{"compound": "In2O9Te3", "space_group": "Pnma", "method": "r2SCAN meta-GGA", "energy of formation [eV per atom]": -1.39}
{"compound": "NaPtSi", "space_group": "Pnma", "method": "r²SCAN+rVV10", "density [g/cm³]": 8.12, "energy above competing phases [meV/atom]": 3, "cohesive energy [eV/atom]": 4.61, "states at Fermi level [per eV per atom]": 0.26}
{"compound": "Mo3B", "space_group": "Cmcm", "method": "DFT (PBEsol)", "net moment [μB per atom]": 0.00}
{"compound": "ordered ScOI0.5Cl0.5", "space_group": "Pmm2", "method": "r²SCAN+D4", "energy of formation [eV per atom]": -3.06}
{"compound": "CsGeI2Br", "space_group": "Pm", "method": "r²SCAN+rVV10, averaged at 300 K", "mean hole mass [mₑ]": 0.10}
{"compound": "RbAcMo2O8", "space_group": "I-4", "method": "r2SCAN meta-GGA", "energy of formation [eV per atom]": -2.64}
{"compound": "CuK2O5V", "space_group": "P21/m", "method": "r²SCAN+rVV10", "computed band gap [eV]": 0.94}
{"compound": "RhTe3", "space_group": "C2/m", "system": "wavelength: 633, thickness: 10", "method": "r2SCAN meta-GGA", "least plasma energy over polarisations [eV]": 1.84, "ratio of the second-greatest to the greatest of the three principal plasma energies": 0.66, "reflectance at 633 nm [%]": 50, "plasmonic quality −ε1/ε2 at 633 nm": 0.00, "lightness L*": 77, "redness a*": -1}